Relaxed structures from a DFT study of Ni on Mg's site in Mg3CdTe4 (P-43m)

They can include metastable forms and reference structures, such as a clean host or a free molecule. Learned potentials proposed many of the starting structures, and made any amorphous part.

A periodic cell (Cd6Mg17NiTe24, atomic moments summing to 1.7 μB), relaxed in r2SCAN+rVV10:
48
Lattice="6.4584 -6.4584 6.4584 6.4584 -6.4584 -6.4584 6.4584 12.9167 0" pbc="T T T"
Cd 6.463 -6.415 -6.379
Te 11.322 -1.639 -4.803
Te 8.091 1.638 -4.798
Te 11.289 4.819 -4.795
Te 8.077 -4.796 -4.677
Ni 6.466 -3.245 -3.385
Mg 9.726 -6.501 -3.197
Mg 9.65 -0.058 -3.23
Mg 12.938 3.199 -3.23
Mg 9.728 6.515 -3.229
Te 4.957 -4.666 -1.785
Te 7.958 -1.796 -1.793
Te 11.266 1.598 -1.651
Te 8.116 4.854 -1.655
Te 11.285 -11.268 -1.592
Te 11.324 -4.876 -1.598
Te 14.568 -1.646 -1.646
Te 4.813 1.661 -1.609
Te 14.571 4.793 -1.61
Cd 6.449 -6.395 -0.097
Mg 9.642 -3.257 -0.073
Mg 3.272 -3.207 -0.067
Cd 6.473 -0.074 -0.097
Mg 16.151 -3.232 0.014
Cd 12.914 -0.018 -0.008
Mg 9.687 3.224 -0.015
Cd 6.471 6.466 -0.007
Mg 9.705 -9.684 0.078
Cd 12.918 -6.52 0.088
Mg 3.223 3.222 0.074
Te 8.08 -4.824 1.62
Te 11.236 -1.655 1.59
Te 4.842 -1.641 1.619
Te 8.092 1.577 1.579
Te 11.282 4.876 1.575
Te 8.137 8.107 1.595
Te 14.515 1.636 1.655
Te 11.311 -8.136 1.798
Mg 6.461 -3.232 3.243
Mg 12.897 -3.202 3.225
Mg 9.677 -0.02 3.23
Mg 6.49 3.173 3.226
Mg 12.885 3.278 3.221
Mg 9.703 6.474 3.231
Mg 9.658 -6.42 3.262
Te 11.273 1.636 4.816
Te 8.057 -8.052 4.852
Te 8.097 -1.655 4.865

A periodic cell (Cd6Mg17NiTe24, charge +2, atomic moments summing to 1.6 μB), relaxed in r2SCAN+rVV10:
48
Lattice="6.4584 -6.4584 6.4584 6.4584 -6.4584 -6.4584 6.4584 12.9167 0" pbc="T T T"
Te 11.35 -1.666 -4.786
Te 8.082 1.648 -4.771
Te 11.297 4.802 -4.772
Te 7.948 -4.71 -4.611
Mg 9.746 0.007 -3.284
Mg 9.636 6.443 -3.283
Mg 9.723 -6.503 -3.202
Ni 6.46 -3.231 -3.21
Mg 12.967 3.178 -3.232
Te 4.951 -4.699 -1.836
Te 7.961 -1.756 -1.836
Te 11.286 -11.246 -1.607
Te 8.149 -8.133 -1.609
Te 11.336 -4.912 -1.61
Te 14.582 -1.647 -1.64
Te 11.295 1.61 -1.643
Te 4.772 1.676 -1.606
Te 8.086 4.835 -1.647
Cd 6.499 -6.464 -0.069
Mg 9.698 -3.291 -0.074
Mg 3.222 -3.173 -0.074
Cd 6.422 -0.001 -0.067
Mg 16.152 -3.239 0.009
Cd 12.929 -0.027 -0.017
Mg 9.69 3.223 -0.038
Cd 6.462 6.472 -0.014
Cd 13.009 -6.494 0.065
Cd 19.286 0.02 0.057
Mg 16.165 3.177 0.094
Mg 3.218 3.275 0.093
Te 8.084 -4.823 1.584
Te 11.228 -1.654 1.567
Te 4.832 -1.639 1.584
Te 8.12 1.559 1.563
Te 11.263 4.892 1.557
Te 8.153 8.105 1.572
Te 14.492 1.658 1.671
Te 11.419 -8.207 1.861
Mg 6.461 -3.228 3.22
Mg 12.87 -3.187 3.224
Mg 9.697 -0.028 3.23
Mg 6.533 3.157 3.233
Mg 12.847 3.291 3.228
Mg 9.688 6.476 3.229
Mg 9.653 -6.415 3.27
Te 8.037 -8.016 4.845
Te 11.266 1.632 4.819
Te 8.094 -1.673 4.852

A periodic cell (Cd6Mg17NiTe24, charge +4), relaxed in r2SCAN+rVV10:
48
Lattice="6.4584 -6.4584 6.4584 6.4584 -6.4584 -6.4584 6.4584 12.9167 0" pbc="T T T"
Te 11.351 -1.704 -4.773
Te 8.05 1.623 -4.754
Te 11.289 4.843 -4.748
Te 7.905 -4.613 -4.615
Mg 9.763 0.006 -3.309
Mg 9.578 6.461 -3.297
Mg 9.719 -6.475 -3.19
Ni 6.441 -3.228 -3.199
Mg 12.946 3.188 -3.232
Te 4.955 -4.641 -1.851
Te 7.934 -1.817 -1.862
Te 11.265 -11.233 -1.625
Te 8.108 -8.09 -1.64
Te 11.334 -4.903 -1.602
Te 14.571 -1.643 -1.602
Te 4.79 1.634 -1.631
Te 11.281 1.609 -1.649
Te 8.068 4.843 -1.644
Mg 9.682 3.232 -0.053
Cd 6.505 -6.465 -0.026
Cd 13.027 -6.5 0.031
Mg 9.732 -3.301 -0.026
Mg 3.17 -3.155 -0.024
Cd 6.397 0.014 -0.015
Cd 12.918 -0.003 -0.014
Cd 19.235 0.04 0.041
Mg 16.1 3.175 0.027
Mg 3.257 3.284 0.029
Cd 6.443 6.47 -0.006
Mg 16.132 -3.232 0.055
Te 8.103 -4.834 1.596
Te 4.814 -1.637 1.597
Te 11.236 -1.628 1.585
Te 8.133 1.562 1.554
Te 11.235 4.905 1.551
Te 8.12 8.092 1.591
Te 14.457 1.713 1.685
Te 11.439 -8.293 1.84
Mg 6.461 -3.234 3.204
Mg 12.859 -3.185 3.23
Mg 9.71 0.008 3.241
Mg 9.657 6.458 3.237
Mg 9.648 -6.453 3.282
Mg 6.553 3.139 3.252
Mg 12.802 3.33 3.257
Te 8.099 -1.677 4.833
Te 8.016 -8.009 4.869
Te 11.253 1.651 4.862

A periodic cell (Cd6Mg17NiTe24, charge +4, atomic moments summing to 2.7 μB), relaxed in r2SCAN+rVV10:
48
Lattice="6.4584 -6.4584 6.4584 6.4584 -6.4584 -6.4584 6.4584 12.9167 0" pbc="T T T"
Cd 12.848 6.482 -6.386
Te 8.073 1.662 -4.74
Te 11.309 4.776 -4.739
Te 7.957 -4.725 -4.579
Mg 9.713 -0.052 -3.285
Mg 9.676 6.491 -3.293
Mg 9.749 -6.507 -3.198
Ni 6.464 -3.234 -3.232
Mg 13.019 3.152 -3.224
Te 4.971 -4.692 -1.845
Te 7.936 -1.759 -1.839
Te 11.282 1.591 -1.663
Te 8.096 4.866 -1.679
Te 11.3 -11.256 -1.579
Te 8.171 -8.138 -1.598
Te 11.35 -4.9 -1.589
Te 14.591 -1.647 -1.642
Te 4.757 1.69 -1.604
Cd 6.513 -6.461 -0.09
Mg 9.662 -3.297 -0.097
Mg 3.247 -3.172 -0.098
Cd 6.403 -0.005 -0.091
Mg 9.684 3.232 -0.052
Mg 16.157 -3.246 0.031
Cd 12.954 -0.055 -0.015
Cd 6.447 6.487 -0.022
Mg 9.738 -9.733 0.104
Cd 13 -6.502 0.078
Mg 3.196 3.27 0.102
Te 11.182 -1.622 1.542
Te 8.107 1.559 1.535
Te 11.263 4.902 1.534
Te 8.075 -4.821 1.589
Te 4.836 -1.643 1.587
Te 8.184 8.085 1.553
Te 14.467 1.664 1.654
Te 4.917 4.795 1.666
Te 11.416 -8.197 1.894
Mg 6.459 -3.231 3.229
Mg 12.836 -3.156 3.218
Mg 9.649 -0.023 3.243
Mg 6.545 3.141 3.23
Mg 12.825 3.301 3.218
Mg 9.73 6.482 3.242
Mg 9.629 -6.412 3.273
Te 11.256 1.632 4.815
Te 8.083 -1.668 4.874
Te 14.479 4.884 4.857

A periodic cell (Cd6Mg17NiTe24, charge -2), relaxed in r2SCAN+rVV10:
48
Lattice="6.4584 -6.4584 6.4584 6.4584 -6.4584 -6.4584 6.4584 12.9167 0" pbc="T T T"
Te 11.264 -1.646 -4.835
Te 8.079 1.601 -4.844
Te 11.314 4.834 -4.842
Te 7.962 -4.673 -4.675
Mg 9.617 -6.406 -3.307
Ni 6.485 -3.253 -3.242
Mg 9.595 -0.085 -3.183
Mg 6.453 3.195 -3.232
Mg 12.943 3.24 -3.232
Mg 9.799 6.524 -3.183
Te 4.999 -4.671 -1.812
Te 7.951 -1.818 -1.807
Te 11.274 1.609 -1.66
Te 8.12 4.83 -1.664
Te 8.122 -8.099 -1.623
Te 11.261 -4.84 -1.642
Te 14.556 -1.651 -1.645
Te 1.677 -1.646 -1.642
Te 4.82 1.611 -1.623
Cd 6.396 -6.371 -0.106
Mg 3.345 -3.286 -0.087
Mg 9.6 -3.199 -0.079
Cd 6.545 -0.117 -0.109
Mg 16.153 -3.24 0.026
Cd 12.925 0.004 0.008
Mg 3.157 3.145 0.042
Mg 9.695 3.222 0.001
Cd 6.468 6.434 0.005
Mg 9.785 -9.623 0.05
Cd 12.785 -6.564 0.06
Cd 0.146 0.075 0.055
Te 8.117 -4.861 1.627
Te 11.269 -1.653 1.615
Te 4.825 -1.625 1.621
Te 8.084 1.621 1.616
Te 14.587 1.626 1.625
Te 11.304 4.821 1.622
Te 8.124 8.094 1.606
Te 11.452 -8.284 1.797
Mg 9.786 -6.542 3.15
Mg 6.472 -3.241 3.202
Mg 9.675 -0.014 3.225
Mg 6.433 3.203 3.221
Mg 12.957 3.235 3.222
Mg 9.711 6.46 3.228
Te 4.847 -4.838 4.831
Te 8.091 -1.639 4.83
Te 11.293 1.63 4.815

A periodic cell (Cd6Mg17NiTe24, charge -1, atomic moments summing to 0.9 μB), relaxed in r2SCAN+rVV10:
48
Lattice="6.4584 -6.4584 6.4584 6.4584 -6.4584 -6.4584 6.4584 12.9167 0" pbc="T T T"
Cd 6.524 -6.397 -6.371
Te 11.3 -1.635 -4.812
Te 8.087 1.634 -4.818
Te 11.294 4.823 -4.815
Te 8.016 -4.74 -4.672
Mg 9.676 -6.453 -3.26
Ni 6.47 -3.242 -3.259
Mg 9.656 -0.033 -3.205
Mg 12.949 3.233 -3.228
Mg 9.723 6.486 -3.204
Te 4.916 -4.715 -1.802
Te 7.998 -1.743 -1.802
Te 11.295 -11.277 -1.598
Te 8.129 -8.107 -1.608
Te 11.297 -4.869 -1.612
Te 14.56 -1.643 -1.647
Te 4.796 1.642 -1.608
Te 11.287 1.628 -1.643
Te 8.094 4.819 -1.648
Cd 6.417 -6.381 -0.117
Mg 3.297 -3.245 -0.089
Mg 9.619 -3.218 -0.092
Cd 6.507 -0.084 -0.11
Mg 16.15 -3.232 0.014
Cd 12.914 -0.009 0.003
Mg 9.689 3.225 0.005
Cd 6.471 6.457 0.004
Mg 9.744 -9.655 0.085
Cd 12.858 -6.538 0.097
Mg 3.184 3.191 0.08
Te 8.082 -4.825 1.609
Te 11.244 -1.657 1.601
Te 4.834 -1.635 1.607
Te 8.085 1.594 1.603
Te 14.54 1.629 1.644
Te 11.294 4.862 1.599
Te 8.131 8.109 1.603
Te 11.366 -8.191 1.806
Mg 9.703 -6.465 3.202
Mg 6.458 -3.23 3.229
Mg 12.886 -3.24 3.228
Mg 9.673 -0.023 3.233
Mg 6.46 3.185 3.23
Mg 12.915 3.263 3.224
Mg 9.708 6.477 3.235
Te 8.08 -8.062 4.837
Te 11.281 1.632 4.814
Te 8.088 -1.646 4.859

A periodic cell (Cd6Mg17NiTe24, charge +1, atomic moments summing to 2.2 μB), relaxed in r2SCAN+rVV10:
48
Lattice="6.4584 -6.4584 6.4584 6.4584 -6.4584 -6.4584 6.4584 12.9167 0" pbc="T T T"
Te 11.317 -1.656 -4.809
Te 8.081 1.637 -4.796
Te 11.299 4.818 -4.798
Te 7.953 -4.703 -4.684
Mg 9.68 -0.036 -3.264
Mg 9.702 6.491 -3.263
Mg 9.664 -6.451 -3.199
Ni 6.458 -3.231 -3.219
Mg 12.941 3.189 -3.234
Te 4.965 -4.697 -1.756
Te 7.957 -1.766 -1.76
Te 11.271 1.594 -1.656
Te 8.114 4.854 -1.658
Te 11.305 -4.873 -1.61
Te 14.568 -1.653 -1.641
Te 4.802 1.659 -1.609
Te 14.577 4.792 -1.614
Cd 12.965 -6.493 0.033
Cd 6.491 -6.45 -0.034
Mg 9.672 -3.274 -0.031
Mg 3.247 -3.191 -0.031
Mg 16.151 -3.235 0.014
Cd 6.429 -0.022 -0.032
Cd 12.926 -0.015 -0.018
Cd 19.334 0.027 0.031
Mg 9.69 3.224 -0.036
Mg 16.172 3.193 0.047
Mg 3.206 3.259 0.047
Cd 6.462 6.461 -0.017
Te 8.112 -4.852 1.636
Te 4.808 -1.617 1.638
Te 11.252 -1.645 1.587
Te 8.105 1.592 1.58
Te 11.271 4.861 1.579
Te 8.128 8.095 1.589
Te 14.519 1.65 1.65
Te 11.421 -8.217 1.774
Mg 6.462 -3.233 3.222
Mg 12.895 -3.196 3.228
Mg 9.699 -0.005 3.215
Mg 6.493 3.177 3.228
Mg 12.882 3.274 3.228
Mg 9.683 6.457 3.219
Mg 9.715 -6.471 3.262
Te 8.073 -8.052 4.847
Te 4.823 -4.817 4.822
Te 8.101 -1.645 4.821
Te 11.275 1.638 4.819

A periodic cell (Cd6Mg17NiTe24, charge +3, atomic moments summing to 0.9 μB), relaxed in r2SCAN+rVV10:
48
Lattice="6.4584 -6.4584 6.4584 6.4584 -6.4584 -6.4584 6.4584 12.9167 0" pbc="T T T"
Te 11.352 -1.687 -4.782
Te 8.072 1.636 -4.756
Te 11.308 4.82 -4.752
Te 7.957 -4.691 -4.608
Mg 9.755 -0.002 -3.297
Mg 9.626 6.456 -3.291
Mg 9.732 -6.503 -3.199
Ni 6.46 -3.233 -3.249
Mg 12.968 3.173 -3.225
Te 4.976 -4.654 -1.839
Te 7.937 -1.8 -1.842
Te 11.285 -11.239 -1.605
Te 8.138 -8.12 -1.625
Te 11.337 -4.92 -1.605
Te 14.582 -1.651 -1.628
Te 11.288 1.601 -1.643
Te 4.785 1.662 -1.62
Te 8.095 4.841 -1.646
Cd 6.509 -6.465 -0.066
Mg 9.712 -3.305 -0.064
Mg 3.207 -3.16 -0.062
Cd 6.413 -0.008 -0.068
Mg 16.152 -3.237 0.031
Cd 12.933 -0.019 -0.011
Cd 19.276 0.019 0.044
Mg 9.69 3.221 -0.035
Cd 6.458 6.463 -0.009
Cd 13.021 -6.492 0.05
Mg 16.142 3.186 0.068
Mg 3.243 3.269 0.063
Te 8.085 -4.824 1.586
Te 11.231 -1.651 1.567
Te 4.831 -1.637 1.587
Te 8.117 1.55 1.558
Te 11.263 4.898 1.556
Te 8.147 8.101 1.573
Te 14.488 1.677 1.673
Te 11.414 -8.223 1.866
Mg 6.46 -3.229 3.208
Mg 12.867 -3.18 3.23
Mg 9.704 -0.017 3.231
Mg 6.537 3.14 3.244
Mg 12.842 3.307 3.241
Mg 9.681 6.469 3.231
Mg 9.644 -6.413 3.272
Te 11.267 1.636 4.833
Te 8.038 -8.009 4.851
Te 8.095 -1.679 4.852

A periodic cell (Cd12Mg35NiTe48, atomic moments summing to 1.7 μB), relaxed in r2SCAN+rVV10:
96
Lattice="6.4584 12.9167 6.4584 6.4584 6.4584 -12.9167 -6.4584 12.9167 -6.4584" pbc="T T T"
Cd 0.02 19.408 -19.313
Te 1.603 21.039 -17.595
Mg 3.253 19.348 -16.105
Te 4.794 27.433 -14.551
Te 4.846 14.523 -14.519
Te 1.634 17.715 -14.542
Cd -0.001 19.439 -12.995
Mg 3.186 22.599 -12.965
Mg 3.258 9.705 -12.866
Mg 3.239 16.135 -12.903
Mg -3.218 16.154 -12.925
Cd 6.464 12.881 -12.845
Te 1.623 14.553 -11.272
Te 8.103 14.557 -11.257
Te 4.828 17.746 -11.277
Te -1.622 17.785 -11.327
Te 1.63 21.013 -11.289
Te 4.801 24.183 -11.311
Te 8.1 27.454 -11.272
Te 4.863 11.251 -11.156
Ni 6.454 9.686 -9.836
Mg 3.284 6.508 -9.692
Mg -0.005 9.691 -9.684
Mg -3.233 12.919 -9.677
Mg 3.21 12.934 -9.655
Mg 9.644 12.859 -9.675
Mg -0.02 16.17 -9.695
Mg 6.465 16.162 -9.677
Mg 3.224 19.383 -9.692
Mg 9.709 19.392 -9.661
Mg 6.458 22.613 -9.688
Mg 3.219 25.821 -9.705
Mg 6.46 29.048 -9.688
Te 4.965 8.232 -8.237
Te 7.959 11.125 -8.233
Te 1.619 11.287 -8.078
Te -1.653 14.567 -8.076
Te 4.822 14.571 -8.092
Te 1.63 17.746 -8.09
Te 8.105 17.752 -8.083
Te 4.821 21.017 -8.093
Te 11.305 21.03 -8.055
Te 1.632 24.194 -8.094
Te 8.11 24.192 -8.073
Te 4.813 27.456 -8.107
Cd 0.017 6.456 -6.467
Mg 3.282 9.688 -6.51
Cd 6.463 12.851 -6.544
Mg 9.688 16.14 -6.454
Cd 6.465 19.389 -6.459
Mg 3.224 22.604 -6.453
Cd 6.454 25.833 -6.459
Mg -3.227 9.684 -6.444
Cd -0.008 12.924 -6.443
Mg -3.254 16.128 -6.399
Mg 3.232 16.16 -6.449
Cd -0.003 19.378 -6.447
Te 1.677 8.093 -4.853
Te 8.082 14.504 -4.873
Te -1.622 11.266 -4.804
Te 4.833 11.279 -4.835
Te 1.646 14.551 -4.82
Te -1.627 17.735 -4.811
Te 11.285 17.731 -4.816
Te 4.838 17.751 -4.821
Te 1.633 21.014 -4.806
Te 8.092 21.017 -4.816
Te 4.817 24.202 -4.819
Mg 6.489 16.14 -3.253
Mg 0.013 3.233 -3.217
Mg 3.233 6.448 -3.221
Mg -3.213 6.451 -3.215
Mg 0.026 9.659 -3.219
Mg 6.456 9.684 -3.233
Mg 3.246 12.912 -3.232
Mg 0.014 16.141 -3.223
Mg 3.235 19.373 -3.224
Mg -0.009 22.6 -3.202
Te 8.13 17.763 -1.659
Te 1.639 4.816 -1.601
Te 4.823 8.094 -1.63
Te 1.649 11.28 -1.628
Te -1.615 14.548 -1.625
Te 4.844 14.559 -1.643
Te 1.644 17.737 -1.629
Te 4.823 21.011 -1.63
Te 1.627 24.214 -1.602
Mg 3.24 9.687 0.016
Cd 0.021 12.919 0.015
Cd 6.467 12.92 0.003
Mg 3.247 16.145 0.003
Cd 0.001 19.368 0.003
Te 8.104 14.562 1.634
Te 4.844 17.742 1.636
Te 4.834 11.292 1.65
Te 1.655 14.56 1.651

A periodic cell (Cd12Mg35NiTe48, charge -1, atomic moments summing to 0.9 μB), relaxed in r2SCAN+rVV10:
96
Lattice="6.4584 12.9167 6.4584 6.4584 6.4584 -12.9167 -6.4584 12.9167 -6.4584" pbc="T T T"
Cd 0.067 19.449 -19.276
Te 1.564 21.101 -17.59
Mg 3.198 19.39 -16.167
Mg 3.24 12.908 -16.131
Te 1.634 17.729 -14.552
Cd -0.063 19.457 -13.039
Mg 3.164 22.631 -13.01
Cd 0.009 12.916 -12.922
Mg 3.229 16.135 -12.924
Cd 6.444 25.825 -12.928
Mg 3.288 9.722 -12.84
Cd 6.396 12.837 -12.817
Te 1.632 14.551 -11.274
Te 4.827 17.744 -11.291
Te -1.628 17.771 -11.321
Te 1.624 21.01 -11.328
Te 4.806 24.173 -11.319
Te 4.897 11.182 -11.135
Mg 3.268 6.483 -9.687
Mg 0 9.69 -9.69
Ni 6.469 9.689 -9.718
Mg -3.236 12.924 -9.674
Mg 3.26 12.892 -9.711
Mg 9.651 12.881 -9.678
Mg 6.463 16.144 -9.695
Mg -0.024 16.16 -9.706
Mg 3.212 19.389 -9.722
Mg 6.459 22.616 -9.697
Mg 3.225 25.821 -9.722
Mg 6.457 29.062 -9.697
Te 4.908 8.197 -8.28
Te 8.018 11.173 -8.261
Te 1.625 11.294 -8.098
Te -1.659 14.577 -8.079
Te 4.823 14.557 -8.104
Te 1.634 17.747 -8.108
Te 8.097 17.746 -8.099
Te 4.814 21.013 -8.11
Te 11.298 21.019 -8.057
Te 1.625 24.194 -8.111
Te 8.111 24.179 -8.076
Te 4.817 27.451 -8.111
Mg 3.298 9.656 -6.556
Cd 6.522 12.835 -6.58
Mg 3.238 3.237 -6.472
Cd 0.024 6.461 -6.471
Mg -3.236 9.691 -6.451
Cd -0.014 12.918 -6.464
Mg 3.235 16.146 -6.478
Mg 9.692 16.137 -6.466
Cd -0.007 19.374 -6.465
Cd 6.463 19.39 -6.469
Mg 3.224 22.607 -6.466
Mg -3.295 16.115 -6.391
Te 1.669 8.105 -4.858
Te 4.834 11.282 -4.871
Te 8.085 14.521 -4.866
Te -1.632 11.274 -4.815
Te 1.642 14.553 -4.835
Te -1.634 17.743 -4.833
Te 4.826 17.746 -4.836
Te 11.281 17.73 -4.839
Te 1.633 21.014 -4.823
Te 8.087 21.008 -4.826
Te 4.814 24.205 -4.824
Mg 6.452 9.681 -3.267
Mg 3.245 12.899 -3.261
Mg 6.475 16.13 -3.262
Mg 0.007 3.234 -3.201
Mg 3.22 6.447 -3.238
Mg 0.012 9.662 -3.237
Mg -0.005 16.14 -3.242
Mg 3.231 19.373 -3.235
Mg 0.004 22.615 -3.214
Te 4.828 14.549 -1.654
Te 8.1 17.736 -1.663
Te -1.642 21 -1.657
Te 1.634 4.835 -1.611
Te -1.613 8.07 -1.618
Te 4.821 8.099 -1.647
Te 1.644 11.28 -1.644
Te -1.633 14.543 -1.646
Te 1.638 17.732 -1.642
Te 4.818 21.011 -1.636
Te 1.624 24.217 -1.612
Mg 3.227 9.684 0.004
Cd 0.009 12.926 -0.009
Cd 6.464 12.921 -0.004
Mg 3.245 16.146 -0.004
Te 1.637 8.092 1.629
Te 4.827 11.29 1.637
Te 1.652 14.555 1.64
Te 8.096 14.564 1.633
Te 4.843 17.743 1.631
Te 1.634 20.988 1.635
Mg 3.254 12.938 3.255

A periodic cell (Cd12Mg35NiTe48, charge +1, atomic moments summing to 2.3 μB), relaxed in r2SCAN+rVV10:
96
Lattice="6.4584 12.9167 6.4584 6.4584 6.4584 -12.9167 -6.4584 12.9167 -6.4584" pbc="T T T"
Te 1.498 21.127 -17.622
Mg 3.201 19.398 -16.115
Te 1.622 17.727 -14.553
Te 4.828 14.522 -14.525
Te 4.791 27.438 -14.542
Cd 6.423 6.478 -12.895
Mg 3.256 9.67 -12.883
Mg 3.232 16.146 -12.903
Cd 0.026 19.394 -12.928
Cd 6.461 19.382 -12.908
Mg 3.203 22.585 -12.935
Te 1.652 14.521 -11.269
Te 8.084 14.56 -11.262
Te -1.633 17.761 -11.305
Te 4.82 17.751 -11.278
Te 1.623 21.02 -11.27
Te 4.804 24.192 -11.303
Te 8.093 27.455 -11.276
Te 4.972 11.154 -11.143
Mg 3.251 6.483 -9.712
Ni 6.461 9.668 -9.671
Mg 3.256 12.894 -9.659
Mg 9.662 12.895 -9.703
Mg -0.003 16.143 -9.679
Mg 6.46 16.175 -9.679
Mg 3.231 19.379 -9.675
Mg 9.683 19.38 -9.684
Mg -0.002 22.604 -9.657
Mg 6.459 22.608 -9.681
Mg 3.227 25.817 -9.68
Mg 6.456 29.035 -9.684
Te 4.946 8.209 -8.202
Te 7.948 11.163 -8.213
Te 1.625 11.278 -8.095
Te -1.668 14.552 -8.065
Te 4.832 14.561 -8.098
Te 1.629 17.743 -8.083
Te 8.097 17.754 -8.081
Te 4.821 21.02 -8.084
Te 1.634 24.199 -8.078
Te 8.118 24.194 -8.06
Te 4.821 27.455 -8.091
Mg 3.249 9.716 -6.473
Cd 6.433 12.907 -6.468
Mg 9.682 16.151 -6.46
Cd 6.458 19.384 -6.458
Cd 6.451 25.825 -6.451
Mg 3.23 29.055 -6.463
Cd 0.003 12.924 -6.448
Mg -3.254 16.17 -6.428
Mg 3.234 16.154 -6.448
Cd -0.002 19.381 -6.444
Mg 3.222 22.603 -6.446
Te 1.653 8.096 -4.85
Te -1.664 11.307 -4.818
Te 4.836 11.274 -4.814
Te 1.644 14.55 -4.823
Te 8.101 14.521 -4.845
Te -1.633 17.73 -4.805
Te 11.289 17.729 -4.809
Te 4.834 17.75 -4.819
Te 1.628 21.015 -4.801
Te 8.089 21.021 -4.812
Te 4.814 24.201 -4.814
Mg 3.23 6.464 -3.222
Mg -0.002 9.69 -3.228
Mg 3.235 12.922 -3.222
Mg 0.018 16.143 -3.224
Mg 6.474 16.149 -3.239
Mg 3.227 19.372 -3.224
Mg -0.02 22.603 -3.209
Mg 6.44 22.605 -3.225
Mg 3.217 25.833 -3.227
Te 1.623 4.812 -1.637
Te 4.815 8.09 -1.62
Te 1.634 11.284 -1.632
Te -1.634 14.56 -1.639
Te 4.839 14.56 -1.637
Te 1.638 17.739 -1.631
Te 8.124 17.766 -1.642
Te 4.813 21.014 -1.632
Te 1.617 24.223 -1.596
Cd 0.026 6.444 0.026
Mg 3.23 9.694 0.01
Cd 6.456 12.917 0.003
Mg 3.234 16.146 -0.002
Cd 0.003 19.367 0
Cd 6.453 19.377 -0.01
Mg 3.22 22.598 0.009
Te 4.824 11.289 1.645
Te 1.638 14.562 1.639
Te 8.094 14.552 1.632
Te 4.83 17.745 1.626
Mg 6.456 16.145 3.209
Mg 3.232 19.363 3.23
Te 4.829 14.566 4.823

A periodic cell (Cd6Mg17NiTe24, charge +2, net moment 2 μB), relaxed in HSE06:
48
Lattice="6.4584 -6.4584 6.4584 6.4584 -6.4584 -6.4584 6.4584 12.9167 0" pbc="T T T"
Te 8.097 1.649 -4.774
Te 11.31 4.832 -4.753
Te 7.991 -4.634 -4.607
Mg 9.717 -0.03 -3.279
Mg 9.65 6.468 -3.251
Mg 9.709 -6.476 -3.2
Ni 6.317 -3.232 -3.22
Mg 12.948 3.168 -3.218
Te 7.984 -1.828 -1.828
Te 4.905 -4.758 -1.689
Te 11.295 -11.245 -1.618
Te 8.13 -8.124 -1.631
Te 11.333 -4.886 -1.626
Te 14.578 -1.649 -1.638
Te 11.277 1.587 -1.648
Te 4.797 1.655 -1.621
Te 8.092 4.837 -1.646
Cd 6.417 -0.017 -0.061
Cd 6.535 -6.505 0
Cd 13.048 -6.451 -0.001
Mg 9.706 -3.295 -0.047
Mg 3.211 -3.189 -0.018
Mg 16.164 -3.224 0.014
Cd 12.929 -0.019 -0.011
Cd 19.284 0.006 0.024
Mg 9.69 3.219 -0.047
Mg 3.239 3.278 0.048
Cd 6.468 6.471 -0.016
Mg 16.147 3.189 0.05
Te 8.1 -4.827 1.612
Te 11.247 -1.651 1.572
Te 4.823 -1.627 1.606
Te 8.111 1.562 1.553
Te 4.885 4.802 1.649
Te 11.264 4.856 1.586
Te 8.127 8.096 1.604
Te 11.365 -8.131 1.723
Te 14.513 1.651 1.656
Mg 6.463 -3.223 3.21
Mg 12.883 -3.186 3.223
Mg 9.709 -0.011 3.214
Mg 6.524 3.178 3.217
Mg 12.87 3.268 3.236
Mg 9.689 6.465 3.228
Mg 9.669 -6.434 3.264
Te 8.116 -1.664 4.816
Te 11.273 1.639 4.826
Te 8.062 -8.029 4.861

A periodic cell (Cd6Mg17NiTe24, charge +1, net moment 3 μB), relaxed in HSE06 with forces of up to 0.12 eV/Å left:
48
Lattice="6.4584 -6.4584 6.4584 6.4584 -6.4584 -6.4584 6.4584 12.9167 0" pbc="T T T"
Cd 12.879 6.486 -6.421
Te 11.318 -1.655 -4.812
Te 8.085 1.637 -4.789
Te 11.298 4.812 -4.799
Te 7.967 -4.704 -4.685
Mg 9.686 -0.039 -3.259
Mg 9.698 6.483 -3.27
Mg 9.669 -6.453 -3.204
Ni 6.443 -3.227 -3.225
Mg 12.939 3.187 -3.233
Te 7.965 -1.766 -1.756
Te 4.947 -4.711 -1.738
Te 11.273 1.596 -1.654
Te 8.113 4.855 -1.658
Te 8.124 -8.123 -1.615
Te 11.301 -4.875 -1.607
Te 14.565 -1.651 -1.64
Te 4.805 1.661 -1.609
Cd 6.508 -6.463 -0.02
Cd 12.991 -6.477 0.016
Mg 9.679 -3.267 -0.029
Mg 3.24 -3.183 -0.023
Mg 16.15 -3.235 0.011
Cd 6.431 -0.021 -0.034
Cd 12.923 -0.016 -0.019
Mg 9.687 3.221 -0.039
Mg 16.164 3.176 0.036
Mg 3.212 3.255 0.048
Cd 6.461 6.46 -0.016
Te 8.115 -4.846 1.634
Te 4.812 -1.615 1.638
Te 11.253 -1.643 1.592
Te 8.1 1.594 1.581
Te 14.518 1.645 1.647
Te 11.271 4.859 1.578
Te 8.127 8.096 1.59
Te 11.397 -8.192 1.748
Mg 6.459 -3.233 3.221
Mg 12.895 -3.195 3.23
Mg 9.697 -0.001 3.216
Mg 6.492 3.181 3.228
Mg 12.886 3.27 3.227
Mg 9.679 6.457 3.219
Mg 9.705 -6.463 3.277
Te 8.068 -8.053 4.848
Te 4.826 -4.822 4.82
Te 8.103 -1.654 4.819
Te 11.278 1.639 4.819
